DFT results

ordered AlP₀.₄Sb₀.₆ (Imm2, #44) by PET-OMat-S (machine-learned potential) => energy of formation -0.30 eV/atom
BaAuNiSn2 (P4/nmm) by r²SCAN => energy of formation -0.51 eV/atom
Sn₄AuPt₂ (R3̄m, #166) by HSE (remark: doubtful: it includes the strain energy of another functional's geometry) => energy of formation -0.48 eV/atom
Cr₄Mo₂V₃ (P3̄m1, #164) by HSE (remark: doubtful: it includes the strain energy of another functional's geometry) => energy of formation 0.37 eV/atom
Y3CuAl3Si2 (P-62m) by r2SCAN+SOC => energy of formation -0.70 eV/atom
AlY₃Se₂ (Immm, #71) by r²SCAN => energy of formation -1.51 eV/atom
Au4Cu2Li2Zn (C2/m) by PET-OMAD-S (machine-learned potential) => energy of formation -0.27 eV/atom
CrMoCN (P3m1) by GGA-PBEsol => energy of formation -0.36 eV/atom